* RbFePBr (Cc, #9): PBE (remark: doubtful) Debye temperature ΘD from the average sound velocity 157.4 K
* marcasite ruthenium diphosphide: LDA Debye temperature ΘD from the average sound velocity 657.9 K
* Al3PAsSb (P3m1, #156): PBE Debye temperature ΘD from the average sound velocity 371.1 K, hole effective mass (harmonic mean over directions) 0.242 mₑ
* ordered Cs0.5K0.5I (P-3m1, #164): PBEsol Debye temperature ΘD from the average sound velocity 107.2 K
* ordered GaP0.5As0.5 (P3m1, #156): PBE Debye temperature ΘD from the average sound velocity 366.9 K
* Cd6S5Se (P-4m2, #115): PBE+D3(BJ) Debye temperature ΘD from the average sound velocity 201.0 K
* Ca3VO4 (Pm-3m): PBEsol Debye temperature ΘD from the average sound velocity 675.0 K
* α-thallium metal: r2SCAN Debye temperature ΘD from the average sound velocity 70.92 K; vs lab value: Debye temperature = 78.5 K (low-temperature value)
* cubic germanium monoselenide: LDA Debye temperature ΘD from the average sound velocity 357.2 K
* Ru3Sb (Pmmn, #59): PBEsol Debye temperature ΘD from the average sound velocity 347.6 K
* wurtzite aluminium phosphide: PBE Debye temperature ΘD from the average sound velocity 535.3 K; vs lab value: AlP (F-43m): Debye temperature = 687 K (300 K)
* B3As2Sb (Imm2, #44), fixed B3P2Sb cell: PBE Debye temperature ΘD from the average sound velocity 621.6 K